Simulation summary

We ran DFT-PBE on the neutral V_Ga defect (site 4 of 4) in InGa4Al2Sb7 in P1 (28-atom cell) and found that its mean outward shift of the defect site's first shell of neighbours is -0.321 Å and its largest shift of a host atom is 0.426 Å. We ran DFT-PBE on the neutral V_Se defect in rock salt lead monoselenide (32-atom cell) and found that its mean outward shift of the defect site's first shell of neighbours is 0.025 Å and its largest shift of a host atom is 0.025 Å.